Calculated properties

* RaCrO4 [I41/amd]: r²SCAN+U ΔE_f -2.44 eV atom⁻¹